At the r2SCAN+rVV10 level, Mg substituting for Na in NaLi2CrO4 (I-42m) (1 in 4) shows a cell spin magnetic moment of 5 μ_B and a maximum local spin moment of 1.232 μ_B.
At the GGA-PBEsol level, the neutral V_{Al} defect (6-fold site) in MgGaAlO4 (Cm, #8) (28-site supercell) shows a cell spin magnetic moment of 3 μ_B and a maximum local spin moment of 0.574 μ_B.
At the HSEsol level, the Sc_{Nb} defect in NbCo2 (Fd-3m, #227) (1 out of 8) (remark: doubtful) shows a cell spin magnetic moment of 31.32 μ_B and a maximum local spin moment of 2.170 μ_B.
According to r2SCAN+rVV10, a neutral O interstitial in W2CrTeO12 (P1) (32-atom cell) has a cell spin magnetic moment of 2 μ_B and a maximum local spin moment of 0.781 μ_B.
According to DD-RSH-CAM, the neutral V_{Fr} defect in FrAsSe3 (P2_1, #4) (30-site supercell) (remark: doubtful) has a cell spin magnetic moment of 0.000 μ_B and a maximum local spin moment of 0.001 μ_B.
According to GGA-PBEsol, Cu substituting for W in WO3 (Pm-3m) (12.5% Cu) (remark: doubtful: the moment doesn't fit the electron count, so bands are partly filled on this k-mesh) has a cell spin magnetic moment of 1.815 μ_B and a maximum local spin moment of 0.124 μ_B.
At the HSE06 level, the Ag_{Ti} defect in tetragonal strontium titanate (I4/mcm, #140) (1 out of 8) (remark: doubtful) shows a cell spin magnetic moment of 0.500 μ_B and a maximum local spin moment of 0.214 μ_B.
At the SCAN+rVV10 level, the Cl_{O} defect (site 2 of 6) in Ca4LaB3O10 (Cm, #8) (1 out of 20) shows a cell spin magnetic moment of 1 μ_B and a maximum local spin moment of 0.235 μ_B.
At the LDA level, the Sb_{Se} defect (site 1 of 2) in Ag2Ga2Se3Te (C2, #5) (1 out of 12) (remark: doubtful) shows a cell spin magnetic moment of 0.010 μ_B and a maximum local spin moment of 0.002 μ_B.
According to r²SCAN, the Ca_{Ta} defect in gamma-Ba4Ta2O9 (P6_3/m, #176) (1 out of 4) has a cell spin magnetic moment of 3 μ_B and a maximum local spin moment of 0.944 μ_B.
According to r²SCAN, the Se_{I} defect in a sheet of CaTlTeI (1 out of 9) has a cell spin magnetic moment of 1 μ_B and a maximum local spin moment of 0.510 μ_B.
At the r²SCAN level, the neutral S_{Ga} defect (next to 1 Ga, 2 S and 1 Se) in a sheet of ordered GaSe0.5S0.5 (32-site supercell) shows a cell spin magnetic moment of 1 μ_B and a maximum local spin moment of 0.426 μ_B.